Calculated properties

## free-standing θ-Al2O3(001) slab (C2/m) with 6 cation layers, 2×1 slab with H2O adsorbed on both sides, 5 per 34 Å² on each, indexed to a 11.8 × 2.9 × 5.6 Å cell
one-shot HSE06 on r2SCAN+rVV10 orbitals and geometries results
remark: not checked against measurements
excess energy over the bulk corundum-type α phase (space group R-3c) and isolated H2O at 0 K: -116.7 meV per cation
energy of the crystal that it was cut from relative to the bulk α (corundum, R-3c) phase: 45.1 meV per cation